Simulation summary

r²SCAN+SOC predicts that Ta4InC2As (P-6m2) has a formation energy of -0.6 eV atom⁻¹.